Simulation summary

When BeCd4Se2S3 (space group C2) is calculated with WC (remark: doubtful: it includes the strain energy of another functional's geometry), the energy of mixing from BeCd4Se5 and BeCd4S5 in the I-4 structure is 4.263 meV/atom.
When Al substituting for Si (site 2 of 4) in ordered Ge0.6Si0.4 (space group Imm2) (1 in every 20 substituted) is calculated with r²SCAN+rVV10 (remark: doubtful: it includes the strain energy of another functional's geometry), the substitution energy is 0.45 eV.